DFT results

ordered Sn0.5GeSi1.5N4 in C2, Ga atom occupying a Si lattice site (Ga_{Si}) (site 2 of 2), 1 out of 6 by PBE+D3(BJ) (remark: doubtful: it includes the strain energy of another functional's geometry) => substitution energy 3.3 eV